Computed values

formula  system  theory  remark  relative Gibbs energy of intermediate 3 (adduct, 25 °C, separated reactants = 0) [kJ/mol]  free energy of the adduct INT4 relative to the isolated reactants at 25 °C [kJ/mol]  ΔG of TS5 (Si–O cleavage) vs. separated reactants at 25 °C [kJ/mol]  Gibbs free energy change from the separated reactants to the product complex at 25 °C [kJ/mol]
breaking of the Si-O bond in a cluster model of SiGe oxide, SiF3-OGe(OH)3, on reaction with HF in the aqueous phase  3 additional explicit water molecules, 1 M etchant, associative mechanism  ωB97M-V/SMD//B3LYP-D4  this method missed its lab check  -4.8  14.8  20.0  2.0